DFT results

formula & symmetry & system & method & density of states within about 0.4 eV of the Fermi level [states/eV per atom] \\
\hline
HfZrBi & I4mm, no. 107 & neutral missing Bi atom, 27-atom simulation cell & HSE06 & 0.667 \\
Sr$_2$IrCoSi$_2$ & P$\bar{4}$m2, no. 115 & neutral antisite Ir on the Si sublattice, 24-atom simulation cell & PBEsol & 0.652 \\